Simulation summary

Within ωB97M-V/C-PCM//B3LYP-D4, the aqueous oxidation of the Si-B bond of SiH2(OH)-BH3⁻ (a cluster model of boron-doped silicon) by H2O2 with HF (3 further explicit waters, etchant at 1 mol/L, its parts already together, one-step oxidation) (remark: this method missed its lab check; the change with temperature is unreliable; another of the molecules may react from a side branch more easily; B3LYP-D4 and ωB97M-V disagree, so the saddle may be misplaced; probably too high, as this functional overestimates saddles with a long O-O bond) is found to have a log10 of the Eyring rate per bond in s⁻¹ (80 °C, 1 mol/L of preassociated etchant) of -6.9.
Within rev-vdW-DF2, I* on Cl-precovered, Ni/Si-terminated NiSi(111) (6.9 Cl/nm²) (1.16 nm² cell) is found to have a net Bader charge on the adsorbate of -0.18 e, a work function change on adsorption of -0.13 eV and a highest harmonic wavenumber of the adsorbate of 124 cm-1.
The reaction Si-O + CH3OH → Si-OCH3 + H-O of one molecule with one Si-O bond in a-Si2N2O (at one 1.63 Å bond picked for a low transition state, with the attacked Si bonded to 3 O and 1 N, and the leaving O to 2 Si at an angle of 122° to the bond) was studied in r2SCAN on r2SCAN+rVV10 geometries (remark: not checked against measurements; a learned potential made the glass), where its energy of the molecule beside the bond before it reacts (relative to the free gas and the empty glass) equals -0.18 eV.
A Ga atom (bonded to 4 O at 1.81 to 1.87 Å) (the highest in coupling of 3 such) in amorphous Ga-Zn oxide (Ga:Zn = 1:5) (defect-free, quenched sample 6) was studied in r²SCAN (remark: such values missed their lab check; a learned potential made the glass), where its quadrupole coupling C_Q of ⁷¹Ga equals 17.2 MHz and its field-gradient asymmetry η equals 0.74.
Within r2SCAN+rVV10 with HSE06 band edges, W in an interstitial position in MgSe2Zn (space group P-4m2, tetragonal) (an ordered alloy) (remark: a lower state may be missing; spin-orbit coupling matters here, and is left out; less sure for a partly filled d or f shell; the host's gap may be too narrow) is found to have a transition level above valence band (+2/+1) of 1.72 eV and a transition level below conduction band (+2/+1) of 1.22 eV.
Within TASK on r2SCAN geometries, InGaZnO4 (R3m) with Mn on 11.1% of the In sites (1.4×10²¹ cm⁻³) (crystal with Ga and Zn in separate layers, periodic array of neutral dopants, at the undoped r2SCAN lattice, no spin-orbit coupling) (remark: not checked against measurements) is found to have a theoretical mean energy of the lowest majority-spin Mn d level in the gap (above the valence band edge) of 0.89 eV, a theoretical bottom of the lowest majority-spin Mn d level in the gap (above the valence band edge) of 0.85 eV, a theoretical top of the lowest majority-spin Mn d level in the gap (above the valence band edge) of 0.93 eV, a filling of the lowest majority-spin Mn d level in the gap of 100 % and a share on Mn of the lowest majority-spin Mn d level in the gap of 50 %.
Within r2SCAN molecular dynamics, one impact of a neutral 25 eV Kr atom on Si(100)-(2×1), with one H on each dimer atom (incident along the normal, aimed at a point 0.1 Å from the highest Si atom, on a line that passes 0.58 Å from H 1.4 Å above the top and 0.10 Å from Si at the top, slab at 0 K) (remark: one trajectory, not a mean) is found to have a kinetic energy of the atoms that stay (at the run's end, after 471 fs) of 5.23 eV, a gain in potential energy (at the run's end, after 471 fs) of 11.93 eV and an energy carried off by the damping that stands for the surrounding solid (at the run's end, after 471 fs) of 4.72 eV.
A Ca-for-Ga substitution paired with F in an interstitial position in wurtzite gallium nitride (charge -1, C1 symmetry, local vibrational mode: the 3rd highest of 9, mostly of atoms other than the defect's F) was studied in r²SCAN (remark: may lie within the host's longitudinal optical band), where its harmonic wavenumber equals 755 cm-1.